Simulation summary

According to r2SCAN+rVV10, the reaction Zr(NMe2)4 → C8H23N4Zr* + H* (by C-H scission; Zr(NMe2)4 = tetrakis(dimethylamido)zirconium) at a full inhibitor layer of bis(dimethylamino)dimethylsilane (bound by SiMe2(NMe2)2 → SiC4H12N* + C2H6N*; 1.3 per nm²), less one molecule per cell, on clean W(110) surface (in-plane cell area 1.48 nm²) has a TS bond length of the reacting C–H pair of 1.48 Å, a TS bond length of the reacting H–W pair of 1.82 Å and a TS bond length of the reacting C–W pair of 2.39 Å.
According to r2SCAN+rVV10, the reaction Ru(tmm)(CO)3 → C7H5O3Ru* + H* (by C-H scission; Ru(tmm)(CO)3 = tricarbonyl(trimethylenemethane)ruthenium) at a full inhibitor layer of pivalic acid (bound by tBuCOOH → C5H9O2* + ½ H2; 3.8 per nm²), less one molecule per cell, on clean Ru(0001) surface (in-plane cell area 1.57 nm²) (remark: the inhibitors move aside, over an unknown barrier) has a TS bond length of the reacting C–H pair of 1.55 Å, a TS bond length of the reacting H–Ru pair of 1.66 Å and a TS bond length of the reacting C–Ru pair of 2.06 Å.
According to r2SCAN+rVV10, the reaction HfCp(NMe2)3 → C11H22HfN3* + H* (by C-H scission; HfCp(NMe2)3 = (cyclopentadienyl)tris(dimethylamido)hafnium) at a full inhibitor layer of pyridine (bound by pyridine → C5H4N* + ½ H2; 4.7 per nm²) on bare Cu(111) (1.48 nm² cell) (remark: the inhibitors move aside, over an unknown barrier) has a TS bond length of the reacting C–H pair of 1.91 Å, a TS bond length of the reacting H–Cu pair of 2.23 Å and a TS bond length of the reacting C–Cu pair of 4.02 Å.
At the r2SCAN+rVV10 level, the reaction Ru(EtCp)2 → C14H17Ru* + H* (by C-H scission; Ru(EtCp)2 = bis(ethylcyclopentadienyl)ruthenium) at a full inhibitor layer of acetic acid (bound by AcOH → C2H3O* + O* + ½ H2; 3.9 per nm²) on clean Mo(110) surface (in-plane cell area 1.54 nm²) shows a TS bond length of the reacting C–H pair of 1.60 Å, a TS bond length of the reacting H–Mo pair of 1.79 Å and a TS bond length of the reacting C–Mo pair of 2.32 Å.